First-principles data

At the r²SCAN+rVV10 level, K₂Ag₂GeSe₄ (Fddd) shows a Pugh's ratio B/G of 2.41, a longitudinal wave speed cL of 3.02 km s⁻¹, a S-wave velocity VS of 1.56 km s⁻¹, a mean sound speed of 1.75 km s⁻¹, a Debye temperature TD of 173 K and a glass limit of κ_lat of 0.38 W/(m·K).

According to r²SCAN, LaMgCoGe₂ (lanthanum magnesium cobalt germanide) (I-4m2) has a bare plasma frequency ωpl of 1.71 eV, a Fermi-surface rms average of vF of 2.52 ×10⁵ m/s, a ρ0 × λ of 50.9 ×10⁻¹⁶ Ω m², a minimum plasma frequency of 1.70 eV, a maximum plasma frequency of 1.71 eV and a product of bulk resistivity and mean free path (ρ0λ) along the optimal axis of 50.0 ×10⁻¹⁶ Ω m².

At the r²SCAN level, Ba8Au2P (C2/m) shows a bare plasma frequency ωpl of 1.17 eV, a Fermi-surface rms average of vF of 2.00 ×10⁵ m/s, a ρ0 × λ of 76.6 ×10⁻¹⁶ Ω m², a minimum plasma frequency of 1.07 eV, a maximum plasma frequency of 1.26 eV and a product of bulk resistivity and mean free path (ρ0λ) along the optimal axis of 68.6 ×10⁻¹⁶ Ω m².

According to r²SCAN, the La-Ru-Rh compound La₄RuRh₂ (C2/m) has a second-order elastic constant C44 of 11.4 GPa, a second-order elastic constant C55 of 23.7 GPa, a second-order elastic constant C66 of 14.9 GPa, a second-order elastic constant C15 of 7.3 GPa, a second-order elastic constant C25 of -9.0 GPa and a second-order elastic constant C35 of 5.8 GPa.

According to r²SCAN+SOC, Cs₂ZrGe₃O₉ (P6₃/m) has a r²SCAN energy gap with spin-orbit interaction of 4.53 eV.

At the r²SCAN level, the La-Pd-Ag compound LaPd₄Ag (F-43m) shows a K0 of 126 GPa.

According to HSE06, TiPdGe (P63mc) has a calculated energy gap of 0.00 eV.

At the r²SCAN level, Ba3Pd2Cu (Pnma) shows a resistivity × MFP, worst axis of 43.1 ×10⁻¹⁶ Ω m².

At the r²SCAN level, YAc(BO₃)₂ (C2/c) shows a calculated direct band gap with SOC of 5.68 eV.

According to r²SCAN+rVV10, Sr2CaLaS4 (P2/m) has a mean Bader atomic volume of strontium of 18.6 Å3, a mean Bader atomic volume of calcium of 13.8 Å3, a mean Bader atomic volume of lanthanum of 22.1 Å3 and a mean Bader atomic volume of sulfur of 32.7 Å3.

According to r²SCAN, the Hf-Co-Zn compound Hf₂CoZn (P4/mmm) has a calculated electronic band gap Eg with SOC included of 0.00 eV.

According to r²SCAN, VPd5Pt4 (C2/m) has a K0 of 218 GPa.

According to r²SCAN, Ca₄SnS₅ (calcium tin sulfide) (I4) has a Pugh's ratio B/G of 1.56, a longitudinal wave speed cL of 5.91 km s⁻¹, a S-wave velocity VS of 3.48 km s⁻¹, a mean sound speed of 3.85 km s⁻¹, a Debye temperature TD of 400 K and a glass limit of κ_lat of 0.87 W/(m·K).

According to r²SCAN, the Ti-Fe-Pd compound Ti₂FePd (P4/mmm) has a mean Bader atomic volume of titanium of 10.4 Å3, a mean Bader atomic volume of iron of 16.9 Å3 and a mean Bader atomic volume of palladium of 20.7 Å3.

At the r²SCAN+U level, Sr₂La₂MgMnO₈ (C2/m) shows a number of electrons in occupied 2p states per O atom of 5.1 and an occupied O 2p band centre relative to the VBM of -1.91 eV.

According to r²SCAN, Hf₂ZrNbN (hafnium zirconium niobium nitride) (P4/mmm) has a density of states at the Fermi level with spin-orbit coupling of 0.54 per eV per atom and a cohesive energy with SOC of 6.52 eV/atom.

According to r²SCAN, the Fe-Pd-Ag compound Fe₂Pd₉Ag (P4/mmm) has a relative change in magnetic moment per unit volumetric strain, (dM/M)/(dV/V) of 0.11 and a modulus of hydrostatic compression of 174 GPa.

At the r²SCAN level, the Ta-Ag-Au compound TaAgAu₄ (P4/mmm) shows an avg. Bader charge (Ta) of 1.23 e, an avg. Bader charge (Ag) of 0.23 e and an avg. Bader charge (Au) of -0.36 e.

At the r²SCAN+U level, BiMnWO₆ (bismuth manganese tungsten oxide) (Cc) shows a second-order elastic constant C44 of 49.2 GPa, a second-order elastic constant C55 of 55.7 GPa, a second-order elastic constant C66 of 66.9 GPa, a second-order elastic constant C15 of -27.4 GPa, a second-order elastic constant C25 of 12.1 GPa and a second-order elastic constant C35 of -5.3 GPa.

According to r²SCAN+U, manganese chromite (Pnma) has a m*_DOS (electrons) of 4.6 m0, an effective density of states in the conduction band at room temperature of 2.5e+20 cm⁻³, an energy separation to the next conduction band of the same spin of 0.00 eV, a mh* of 9.3 m0, a density-of-states mass md* for holes of 9.9 m0 and an effective DOS Nv (T = 300 K) of 7.8e+20 cm⁻³.

At the r²SCAN level, Y3ScSn2C (Immm) shows an optical dielectric constant (real part, 633 nm) of 8.0 and an imaginary dielectric function ε2(633 nm) of 20.

At the r²SCAN level, the Sr-Au-In compound Sr₂Au₄In₅ (Immm) shows an avg. Bader charge (Sr) of 1.38 e, an avg. Bader charge (Au) of -0.88 e and an avg. Bader charge (In) of 0.15 e.

At the r²SCAN level, CaNi3PtB (P6/mmm) shows an interband contribution to ε2 at 3 eV of 13 and an interband contribution to ε2 at 5 eV of 6.2.

According to r²SCAN, the Nb-Co-Ru compound NbCoRu (C2/m) has an electric field gradient Vzz at Nb of 1.16 ×10²¹ V/m², a ηQ(Nb) of 0.70, a Nb quadrupolar coupling magnitude of 9.01 MHz, a maximum niobium nuclear quadrupole resonance (NQR) frequency of 1.44 MHz, an electric field gradient Vzz at Co of -2.88 ×10²¹ V/m² and a ηQ(Co) of 0.88.